{"compound": "HfAl5", "space_group": "#65", "method": "DFT (r2SCAN)", "formation energy from the elements [eV/atom]": -0.2}
{"compound": "CaAlSiH", "space_group": "#156", "method": "DD-r²SCANH", "theoretical E_g [eV]": 1.0}
{"compound": "rutile GeO2", "method": "r²SCAN, of the electrons alone, at long wavelengths", "refraction index": 2.012, "birefringence Δn": 0.081, "experiment": "refractive index = 2.05 (tetragonal, rutile); GeO2 (hexagonal, P3121): size of the birefringence = 0.04"}
{"compound": "Be(N3)Cl", "space_group": "#62", "method": "r²SCAN+rVV10", "theoretical E_g [eV]": 4.7}
{"compound": "ZrBeB", "space_group": "#109", "method": "DFT (r2SCAN)", "density [g cm⁻³]": 5.24, "E_hull (compound itself excluded from the hull) [meV atom⁻¹]": 31, "crystal binding energy relative to isolated atoms [eV/atom]": 5.84, "Fermi-level density of states [per eV per atom]": 0.41}
{"compound": "Hf2Cu", "space_group": "I4/mcm", "method": "linear response in r²SCAN", "λ_ep": 1.26}
{"compound": "ZrSn6F16", "space_group": "#15", "method": "DFT (r2SCAN)", "high-frequency dielectric constant ε_∞": 3.08}
{"compound": "Hf3O4F4", "space_group": "#65", "method": "hybrid DFT (HSE06)", "theoretical min. direct gap [eV]": 6.18, "theoretical E_g (with SOC) [eV]": 5.88, "density [g cm⁻³]": 7.50, "E_hull (compound itself excluded from the hull) [meV atom⁻¹]": 1}